We ran TASK on Mg2Ge (space group Pnma) (+1.6% biaxial strain in the (001) plane) and found that its DOS within ~0.4 eV of EF is 0.067 states/eV per atom.